formula & case & method & dipole moment [D] \\
\hline
gaseous GeCl2(OMe) & name: dichloro(methoxo)germanium & ωB97M-V without VV10//ωB97X-D3(BJ) & 2.35 \\
gaseous SiH3(OEt) & name: ethoxysilane & ωB97M-V without VV10//ωB97X-D3(BJ) & 1.16 \\